With HSE06, we obtain for Rb3K3OS2 (Fmm2) a formation energy of -0.95 eV atom⁻¹.